DFT results

CaSmPt2 in Amm2, no. 38 by r2SCAN (remark: 4f moments left out) → net moment 0.0 μB/atom
CsZn4As3 in P4/mmm, no. 123 by r2SCAN+rVV10 → net moment 0.0 μB/atom
NiCu12Ga3 in P4/mmm, no. 123 by r2SCAN → net moment 0.0 μB/atom
GeSi7 in I-42m, no. 121 by HSE06+D3 → net moment 0.0 μB/atom